First-principles data

When PbSi5C6 in P3m1 is calculated with GGA-PBEsol, the a-axis lattice constant is 3.181 angstrom, the lattice parameter c is 15.78 angstrom, the ρ is 5.040 g/cm^3 and the average nearest-neighbour interatomic distance is 1.906 angstrom.
When HgBiS2 in P3m1 is calculated with PET-OMAD-S (machine-learned potential) (remark: without LO-TO splitting), the top zone-centre optical mode is 277 1/cm.